First-principles data

Task: estimate the HSE06-D3(BJ)//r²SCAN+rVV10 result for the reaction [C5H13O2Si]* + Ru(chd)(CO)3 → [C5H13O2Si]Ru(chd)(CO)2* + CO (Ru(chd)(CO)3 = tricarbonyl(1,3-cyclohexadiene)ruthenium) at a full inhibitor layer of trimethoxy(propyl)silane (bound by Si(nPr)(OMe)3 + H* → SiC5H13O2* + CH4O; 2.8 per nm²), less one molecule per cell, on OH-terminated amorphous SiO₂ (4.1 OH nm⁻²) (lateral cell area: 1.45 nm²) (remark: not checked against measurements; an unconfirmed saddle; one patch of a glass that a learned potential made; the slab has a lower form).
Answer: transition-state energy (relative to the separated reactants) 1.16 eV and activation barrier (from the adsorbed state) 1.92 eV